cyclic CCH2CH2CHCHCH2CH2CH adsorbed on the Rh(100) surface; rev-vdW-DF2; smallest bond length between C of the adsorbate and Rh of the surface: 2.00 Å; smallest bond length between H of the adsorbate and Rh of the surface: 1.94 Å; longest carbon-carbon bond length in the adsorbate: 1.55 Å; longest C–H bond in the adsorbed species: 1.15 Å